First-principles data

SiO2(101) (α-cristobalite, 4.9 single silanols/nm²), reaction O-Zr(C5H5)(OH)2* + H2O → O-Zr(OH)3* + CpH (co-reactant's ligand exchange; following O-H* + ZrCp(NMe2)3 → O-Zr(C5H5)(NMe2)2* + HNMe2 and then O-Zr(C5H5)(NMe2)2* + H2O → O-Zr(C5H5)(NMe2)(OH)* + HNMe2 and then O-Zr(C5H5)(NMe2)(OH)* + H2O → O-Zr(C5H5)(OH)2* + HNMe2; the grafted Zr is bonded to one O of the surface), slab area 1.63 nm² per cell / transition-state theory on HSE06-D3(BJ)//r2SCAN+rVV10 with a ωB97M-V cluster correction (remark: r2SCAN+rVV10 missed its lab check on barriers; a higher saddle may lie on the way; a lower path may exist) / base-10 log of the elementary-step rate constant, in s⁻¹, from the adsorbed initial state at 300 °C: 3.3 / base-10 log of the elementary-step rate constant, in s⁻¹, from the adsorbed initial state at 400 °C: 4.7